Calculated properties

When orthorhombic Ca1 O5 Pd1 Sr2 (Immm) is calculated with PBEsol+DMFT, the maximum PM-phase persistent d-shell moment is 0.000 μ_B and the instantaneous d-shell moment (maximum over sites) is 1.096 μ_B.
When tetragonal N3 Ti2 W2 (I4/mmm) is calculated with PBEsol+DMFT, the maximum PM-phase persistent d-shell moment is 0.063 μ_B, the instantaneous d-shell moment (maximum over sites) is 1.465 μ_B and the quasiparticle mass enhancement factor m*/mb is 1.099.
We ran PBEsol+DMFT on cubic Co4 Nb1 Pt1 (F4̄3m) (-1.5% biaxial strain in the (001) plane) and found that its maximum PM-phase persistent d-shell moment is 0.547 μ_B, its instantaneous d-shell moment (maximum over sites) is 1.736 μ_B and its quasiparticle mass enhancement factor m*/mb is 1.754.
When trigonal Hf1 S8 Sn2 V1 (P3m1) (+0.5% biaxial strain in the (0001) plane) is calculated with PBEsol+DMFT, the maximum PM-phase persistent d-shell moment is 1.062 μ_B, the instantaneous d-shell moment (maximum over sites) is 1.939 μ_B and the quasiparticle mass enhancement factor m*/mb is 1.985.
We ran PBEsol+DMFT on Fe5B2Si (I4/mcm) (+2.4% uniaxial strain along [100], other dimensions held) and found that its maximum PM-phase persistent d-shell moment is 1.279 μ_B, its instantaneous d-shell moment (maximum over sites) is 2.090 μ_B and its quasiparticle mass enhancement factor m*/mb is 2.755.
When monoclinic Cr1 Pd1 Se4 (P2/m) is calculated with PBEsol+DMFT, the maximum PM-phase persistent d-shell moment is 3.036 μ_B and the instantaneous d-shell moment (maximum over sites) is 3.302 μ_B.
We ran PBEsol+DMFT on cubic Al1 Co7 (Fm3̄m) (+0.75% biaxial strain in the (001) plane) and found that its maximum PM-phase persistent d-shell moment is 0.614 μ_B, its instantaneous d-shell moment (maximum over sites) is 1.611 μ_B and its quasiparticle mass enhancement factor m*/mb is 1.899.
When tetragonal Cr1 Ga3 (I4/mmm) (on the lattice of CrAl3) is calculated with PBEsol+DMFT, the maximum PM-phase persistent d-shell moment is 2.542 μ_B and the instantaneous d-shell moment (maximum over sites) is 3.051 μ_B.
We ran PBEsol+DMFT on Sc4HfTaCo6 (I4/mmm) and found that its maximum PM-phase persistent d-shell moment is 0.390 μ_B, its instantaneous d-shell moment (maximum over sites) is 1.466 μ_B and its quasiparticle mass enhancement factor m*/mb is 1.644.
When hexagonal Co3 Ni1 (P6̄m2) is calculated with PBEsol+DMFT, the maximum PM-phase persistent d-shell moment is 0.769 μ_B, the instantaneous d-shell moment (maximum over sites) is 1.612 μ_B and the quasiparticle mass enhancement factor m*/mb is 2.112.
We ran PBEsol+DMFT on Ti3TaCo4 (P4/mmm) and found that its maximum PM-phase persistent d-shell moment is 0.327 μ_B, its instantaneous d-shell moment (maximum over sites) is 1.624 μ_B and its quasiparticle mass enhancement factor m*/mb is 1.472.
We ran PBEsol+DMFT on trigonal Mo2 Se6 Ti1 (P3̄1m) (on the lattice of Zr2TiSe6) and found that its maximum PM-phase persistent d-shell moment is 1.179 μ_B, its instantaneous d-shell moment (maximum over sites) is 2.153 μ_B and its quasiparticle mass enhancement factor m*/mb is 2.090.
We ran PBEsol+DMFT on triclinic Au4 Fe1 Mn1 Pd3 (P1) and found that its maximum PM-phase persistent d-shell moment is 4.088 μ_B and its instantaneous d-shell moment (maximum over sites) is 4.162 μ_B.
When W2VS3Se3 (Cm) (+3% biaxial strain in the (100) plane) is calculated with PBEsol+DMFT, the maximum PM-phase persistent d-shell moment is 0.352 μ_B, the instantaneous d-shell moment (maximum over sites) is 1.825 μ_B and the quasiparticle mass enhancement factor m*/mb is 1.234.
When orthorhombic Cr2 N5 Nb2 W1 (Imm2) is calculated with PBEsol+DMFT, the maximum PM-phase persistent d-shell moment is 2.323 μ_B and the instantaneous d-shell moment (maximum over sites) is 2.729 μ_B.
We ran PBEsol+DMFT on Hf2FePdP2 (P-4m2) and found that its maximum PM-phase persistent d-shell moment is 0.000 μ_B and its instantaneous d-shell moment (maximum over sites) is 1.628 μ_B.
When tetragonal Mo4 Ta1 W5 (P4/mmm) (-1.5% biaxial strain in the (001) plane) is calculated with PBEsol+DMFT, the maximum PM-phase persistent d-shell moment is 0.099 μ_B, the instantaneous d-shell moment (maximum over sites) is 1.714 μ_B and the quasiparticle mass enhancement factor m*/mb is 1.029.
When orthorhombic Co1 Fe5 Pt6 (Cmmm) is calculated with PBEsol+DMFT, the maximum PM-phase persistent d-shell moment is 2.628 μ_B and the instantaneous d-shell moment (maximum over sites) is 2.844 μ_B.
We ran PBEsol+DMFT on rhombohedral Co1 Fe1 (R3̄m) and found that its maximum PM-phase persistent d-shell moment is 1.397 μ_B, its instantaneous d-shell moment (maximum over sites) is 2.217 μ_B and its quasiparticle mass enhancement factor m*/mb is 2.550.
When tetragonal Fe1 Nb3 (P4/mmm) is calculated with PBEsol+DMFT, the maximum PM-phase persistent d-shell moment is 0.631 μ_B, the instantaneous d-shell moment (maximum over sites) is 1.942 μ_B and the quasiparticle mass enhancement factor m*/mb is 1.534.
When Rh2Co3 (I4/mmm) is calculated with PBEsol+DMFT, the maximum PM-phase persistent d-shell moment is 0.929 μ_B, the instantaneous d-shell moment (maximum over sites) is 1.668 μ_B and the quasiparticle mass enhancement factor m*/mb is 2.254.
When tetragonal Fe1 Na1 P1 (P4/nmm) (at 1.5 GPa) is calculated with PBEsol+DMFT, the maximum PM-phase persistent d-shell moment is 0.207 μ_B, the instantaneous d-shell moment (maximum over sites) is 1.712 μ_B and the quasiparticle mass enhancement factor m*/mb is 1.384.
We ran PBEsol+DMFT on cubic La1 Ni1 O3 (Pm3̄m) and found that its maximum PM-phase persistent d-shell moment is 0.481 μ_B, its instantaneous d-shell moment (maximum over sites) is 1.320 μ_B and its quasiparticle mass enhancement factor m*/mb is 2.488.
When hexagonal Co2 Ga3 Ta3 (P6̄2m) is calculated with PBEsol+DMFT, the maximum PM-phase persistent d-shell moment is 0.322 μ_B, the instantaneous d-shell moment (maximum over sites) is 1.454 μ_B and the quasiparticle mass enhancement factor m*/mb is 1.298.